Simulation summary

## Hf3Ga2 in P4/mbm
DFT (LDA) results
average volume per atom: 18.1 A^3/atom

## Fe3Ni in P4/mmm
DFT-r2SCAN results
spin polarization near E_F: -55.96 %
Hill shear modulus: 82.19 GPa
Young's modulus E in the Hill approximation: 215.6 GPa
highest spin magnetic moment among all atomic sites: 2.960 μ_B
energy per atom referenced to the R3̄m structure: 6.30 meV per atom
isotropic Poisson ratio (VRH): 0.312

## Rb2WBr6 in Fm-3m
HLE17 results
mean density of states in a window of roughly ±0.2 eV centred on E_F: 1.388 states/eV per atom

## NbWSe4 in Cm, on the lattice of NbWS4
rev-vdW-DF2 results
mean density of states in a window of roughly ±0.2 eV centred on E_F: 0.528 states/eV per atom

## Mn₃CoSn₄ in P4/mmm
rev-vdW-DF2+SOC results
mean density of states in a window of roughly ±0.2 eV centred on E_F: 0.691 states/eV per atom
highest spin magnetic moment among all atomic sites: 3.101 μ_B
highest atom-resolved orbital moment m_L in absolute value: 0.047 μ_B

## Cu3AgIn5 in I-4m2, +4.5% shear strain between [001] and [100]
DFT-PBEsol results
mean density of states in a window of roughly ±0.2 eV centred on E_F: 0.318 states/eV per atom
strain energy: 3.301 meV per atom
σ_shear: 1.143 GPa

## WAs in Pnma
r²SCAN+rVV10 results
mean density of states in a window of roughly ±0.2 eV centred on E_F: 0.395 states/eV per atom

## Co₆SnTeSe in I4mm, ferromagnetic order
DFT-PBEsol results
unit-cell parameter a: 3.695 Å
c: 18.06 Å
density: 9.143 g/cm^3
mean distance to the closest neighbouring atom: 2.432 Å

## VC in P6̄m2
DFT-PBEsol results
calculated band gap: 0.00 eV
expt.: VC (NaCl type, Fm-3m): band gap 0 eV (a metal, no gap)

## Na₄Li₄HfZrO₈ in P1̄
M08-SO results
calculated E_g^dir: 6.870 eV

## Cd₄ZnSTe₄ in R3m
AM05 results
calculated E_g^dir: 0.313 eV

## Mn₃Fe₂Co₂ in R3m, +1% (0001) biaxial strain
DFT-HSE06 results
average volume per atom: 10.1 A^3/atom

## KPtF₃ in Pm3̄m
PET-MAD-S 1.6 (machine-learned potential) results
lowest zone-center optical phonon frequency (negative if imaginary): 65.89 cm^-1

## Ga4P3Bi in I-42m
DFT-r2SCAN results
ΔE_f: -0.32 eV per atom

## HfSSe in C2/m, at a pressure of 1.5 GPa
mBEEF results
m_h* (harmonic average over directions): 0.559 m_e

## PbGe₃Si₁₄C₂ in Pm, -2% (100) biaxial strain
DFT-r2SCAN results
average volume per atom: 18.9 A^3/atom

## Pb₄HgTe₅ in C2/m
DFT (LDA) results
remark: doubtful: it includes the strain energy of another functional's geometry
ΔE_f: -0.31 eV per atom

## YTiPt₂ in P4/mmm, using the YHfPt₂ cell parameters
PBEsol+DMFT results
largest screened d-shell local moment in the paramagnetic phase: 0.142 μ_B
max. instantaneous d moment: 1.572 μ_B
quasiparticle mass renormalization: 1.078

## cubic CsPbCl₃, -1% (001) biaxial strain
vdW-DF-C09 results
calculated band gap: 1.75 eV

## MnCo2Ge in Fm-3m, -1.6% biaxial strain in the (001) plane
DFT-PBEsol results
average volume per atom: 11.2 A^3/atom

## MgLa2MoO6 in R-3
PBEsol+DMFT results
calculated band gap: 0.30 eV

## Cs₂ZrClBr₅ in I4mm
TPSSh results
calculated E_g^dir: 3.762 eV

## ScIn3AlN5 in Imm2, +2% biaxial strain in the (001) plane
DFT-PBEsol results
average volume per atom: 14.2 A^3/atom

## Ba₂Pd₃As₃ in Immm
DFT-HSE06 results
ΔE_f: -1.01 eV per atom